With DFT-PBEsol, we obtain for a sheet of HfSnPtSe6 an electron affinity of 4.9 eV.
With DFT-r2SCAN, we obtain for the (001) surface of Ba2SrS3 (Immm) (13.2 Å film) an electron affinity of 1.4 eV.
Calculations on a sheet of In4Ga2Te3Se3 (Cm) (2 layers) with HSE06+D3 (remark: doubtful) yield an electron affinity of 3.9 eV.
With r2SCAN+D3(BJ), we obtain for the (100) surface of Cu2Ge3O8 (C2/m) (9.6 Å film) (remark: not the ground state) an electron affinity of 5.9 eV.
With rVV10, we obtain for a sheet of H3CdSI3 (P1, triclinic) (1-layer slab) (remark: doubtful) an electron affinity of 3.3 eV.
With DFT-PBEsol, we obtain for the (11-20) surface of InAlPSb (R3m) (6.3 Å film) an electron affinity of 4.8 eV.
With TASK, we obtain for the (11-20) surface of MgAcReO6 (P312) (7.9 Å film) an electron affinity of 4.9 eV.
Calculations on a sheet of ordered Sn0.75Ge0.25SSe (Pm, monoclinic) (2-layer-thick film) with rVV10 yield an electron affinity of 5.8 eV.
With mTASK, we obtain for a sheet of HfSSe (C2/m, monoclinic) (2-layer-thick film) an electron affinity of 4.6 eV.
Calculations on a (010) film of MgSiPAs (approximately 8 Å in thickness, {110}-oriented in the parent tetragonal frame, antimony in place of the outermost arsenic) with DFT-r2SCAN yield an electron affinity of 4.2 eV.
Calculations on a sheet of BiTeCl (P6_3mc, hexagonal) (3-layer-thick film) with HSE06@PBE (remark: doubtful) yield an electron affinity of 3.9 eV.
With GAM, we obtain for a (10-10)-oriented MgCdZnSe3 surface (P6_3mc, hexagonal) (t_film = 7.2 Å) an electron affinity of 3.8 eV.